Compound & Case & Functional & Remark & Result \\
\hline
bare monoclinic HfO2(001) & surface Hf atom (bonded to 6 O; 0.9 Å below the adsorbate-free surface's top heavy atom) beside reacted MeOH (split into CH3O (on Hf) and H (on O)), coverage 0.95 per nm² & HSE06 ΔSCF on r²SCAN+rVV10 geometries & its lab check passed, but had no case like this; the surface is metastable, as it has a lower form; other products may be lower; less sure for a transition metal in a compound & Hf 4f7/2 chemical shift referenced to the substrate's own Hf 4f7/2 line 0.12 eV \\
amorphous InGaZnO4 with 6.9 OH groups/nm² & Hf atom (in Cl2Hf; bonded to 2 Cl, and to 2 O of the surface) of the adsorbed product of the step O-H* + O-HfCl3* → (O)2HfCl2* + HCl (earlier: HfCl4 binds at O-H and loses Cl as HCl), adsorption density 0.86 nm⁻² & r²SCAN ΔSCF on r²SCAN+rVV10 geometries & not checked against measurements; one small patch, and a learned potential made the glass; the surface is metastable, as it has a lower form; the product may have lower forms; less sure for a transition metal in a compound & Hf 4f7/2 chemical shift referenced to the hafnium atom bonded to 4 Cl in the free HfCl4 molecule -3.39 eV; initial-state contribution to the Hf 4f7/2 core-level shift relative to Hf bonded to 4 Cl in gas-phase HfCl4 -2.49 eV; screening term in ΔEB(Hf 4f7/2) relative to Hf bound to 4 Cl in HfCl4(g) -0.90 eV \\
α-cristobalite SiO2(101) with 4.9 single silanols per nm² & Hf atom (in C8H13HfO; bonded to O and 6 C, and to O of the surface) of the adsorbed product of the step O-H* + Hf(MeCp)2Me(OMe) → O-Hf(MeCp)Me(OMe)* + MeCpH, coverage 0.61 per nm² & PBEsol ΔSCF on r²SCAN+rVV10 geometries & not checked against measurements; the product may have lower forms; less sure for a transition metal in a compound & core-level Hf 4f7/2 binding-energy shift (relative to Hf bonded to O and 11 C in gaseous Hf(MeCp)2Me(OMe)) 0.65 eV \\
TiO2(001) (anatase, hydroxylated, terminal OH at 4.7 nm⁻²) & Hf atom (in C8H25HfN4; bonded to 4 N, and to 2 O of the surface) of reacted Hf(NMe2)4 (turned into C8H25HfN4 (with H from the slab, on O and Ti)), adsorption density 0.78 nm⁻² & PBEsol ΔSCF on r²SCAN+rVV10 geometries & not checked against measurements; the real surface's full reconstruction is left out; other products may be lower; less sure for a transition metal in a compound & Hf 4f7/2 chemical shift ΔEB relative to Hf with 4 N nearest neighbours in Hf(NMe2)4 vapour 1.12 eV \\
clean surface of Al2O3 in the amorphous phase & Hf atom (in Cl3Hf; bonded to 3 Cl, and to 2 O of the surface) of reacted HfCl4 (split into Cl3Hf (on Al and O) and Cl (on Al)), adsorption density 0.90 nm⁻² & r²SCAN ΔSCF on r²SCAN+rVV10 geometries & not checked against measurements; one small patch, and a learned potential made the glass; other products may be lower; less sure for a transition metal in a compound & Hf 4f7/2 chemical shift referenced to the hafnium atom bonded to 4 Cl in the free HfCl4 molecule -0.75 eV; initial-state contribution to the Hf 4f7/2 core-level shift relative to Hf bonded to 4 Cl in gas-phase HfCl4 0.05 eV; screening term in ΔEB(Hf 4f7/2) relative to Hf bound to 4 Cl in HfCl4(g) -0.80 eV \\
4H-SiC(0001), with one OH on each top Si atom & Hf atom (bonded to 4 Br, and to 3 O of the surface) of intact adsorbed HfBr4, coverage 1.02 per nm² & PBEsol ΔSCF on r²SCAN+rVV10 geometries & not checked against measurements; an idealized termination; less sure for a transition metal in a compound & Hf 4f7/2 chemical shift referenced to the hafnium atom bonded to 4 Br in the free HfBr4 molecule -2.10 eV \\
β-Si3N4(0001) with 6.0 NH2 and 6.0 NH per nm² & Hf atom (in H7HfIN3Si; bonded to 3 N, and to 4 N of the surface) of the adsorbed product of the step Hf-N-H* + SiH2I2 → Hf-N-SiH2I* + HI (earlier: HfCl4 binds at N-H and loses Cl as HCl, then NH3 replaces the grafted group's Cl with NH2, releasing HCl (three times)), coverage 0.67 per nm² & PBEsol ΔSCF on r²SCAN+rVV10 geometries & not checked against measurements; the product may have lower forms; less sure for a transition metal in a compound & Hf 4f7/2 chemical shift referenced to the hafnium atom bonded to 4 Cl in the free HfCl4 molecule -4.89 eV \\
clean MgO(100) & Hf atom (bonded to 4 Cl, and to O of the surface) of intact adsorbed HfCl4, adsorption density 0.71 nm⁻² & HSE06 ΔSCF on r²SCAN+rVV10 geometries & not checked against measurements; a bond of the surface opens; less sure, as electrons probably drifted into a level that the hole pulls down; less sure for a transition metal in a compound & Hf 4f7/2 chemical shift referenced to the hafnium atom bonded to 4 Cl in the free HfCl4 molecule -2.48 eV \\
O-terminated TiN(111) (1 ML of O on the sites of the next N layer, with H on one third of the O atoms) & Hf atom (in Cl3Hf; bonded to 3 Cl, and to 3 O of the surface) of the adsorbed product of the step O-H* + HfCl4 → O-HfCl3* + HCl, adsorption density 1.08 nm⁻² & r²SCAN ΔSCF on r²SCAN+rVV10 geometries & not checked against measurements; an idealized termination; the product may have lower forms; less sure for a transition metal in a compound & work-function-corrected Hf 4f7/2 binding energy shift vs. Hf with 4 bonded Cl neighbours in HfCl4 vapour (Φ of the adsorbate-free surface added) -3.98 eV; initial-state component of the Hf 4f7/2 XPS chemical shift with respect to Hf coordinated by 4 Cl in gaseous HfCl4, after addition of the adsorbate-free substrate's work function -1.83 eV; final-state (FS) term of the Hf 4f7/2 CLS (ref. Hf bound to 4 Cl in HfCl4 gas, adsorbate-free surface WF added) -2.15 eV \\
bare W(110) surface & Hf atom (bonded to 4 I, and to 4 W of the surface) of intact adsorbed HfI4, adsorption density 0.88 nm⁻² & PBEsol ΔSCF on r²SCAN+rVV10 geometries & not checked against measurements; partly dissociated, with a bond stretched by over 18%; less sure for a transition metal in a compound & work-function-corrected Hf 4f7/2 binding energy shift vs. Hf with 4 bonded I neighbours in HfI4 vapour (Φ of the adsorbate-free surface added) -3.11 eV \\